Formula, Case, Method, Remark, Result
Σ3 (110)/(114)[1-10] asymmetric tilt grain boundary of CsCl-structured RuAl, -, r2SCAN + Landauer transport, this method missed its lab check on pure metals' clean boundaries, AR 1.34 fΩ m²; mean reflection coefficient for electrons arriving from the (110) grain 64.9 %; mean reflection coefficient for electrons arriving from the (114) grain 63.5 %; ballistic Landauer conductance per unit area 0.4788 ×10¹⁵ S/m²
bcc W(110)/C/bcc W(110) junction with 7 C atoms per nm², "layers listed bottom to top, close-packed directions aligned", r2SCAN + Landauer transport, this method missed its lab check on sharp joins of pure metals; an idealized interface, AR 1.12 fΩ m²; R̄ 47.2 %; ballistic Landauer conductance per unit area 0.4228 ×10¹⁵ S/m²
Σ13 (320)[001] symmetric tilt grain boundary in bcc Mo, -, r2SCAN + Landauer transport, this method missed its lab check, AR 0.676 fΩ m²; R̄ 44.6 %; ballistic Landauer conductance per unit area 0.6593 ×10¹⁵ S/m²
Σ15 (5-12)[11-2] symmetric tilt grain boundary in fcc Ir, -, PBEsol + Landauer transport, the same calculation in r2SCAN missed its lab check, AR 0.496 fΩ m²; R̄ 50.5 %; ballistic Landauer conductance per unit area 1.018 ×10¹⁵ S/m²